Computed values

DFT-r2SCAN gives CoMnNbTi (P4mm, no. 99) a minimum niobium–manganese bond distance d_min of 2.60 angstrom, a minimum titanium–manganese bond distance d_min of 2.60 angstrom and a minimum titanium–cobalt bond distance d_min of 2.61 angstrom.